First-principles data

V5BGe3 (P63/mcm, No. 193), Cr substitutional on vanadium (8-fold site), 1-in-20 replacement by PBEsol → substitution energy 0.67 eV
Zr4AsN2S (P-6m2, No. 187) by PBEsol → lowest optical phonon at the zone centre (negative if imaginary) 107.4 cm⁻¹
Ag6NbSbSe6Te2 (R3m, No. 160) by MACE-MPA-0 (machine-learned potential) → volume 33.9 Å³ per atom
ScIrO4 (P21/c, No. 14), (001) facet, 10.6 Å thick layer by HSE06 (remark: doubtful) → calculated smallest direct gap 0.276 eV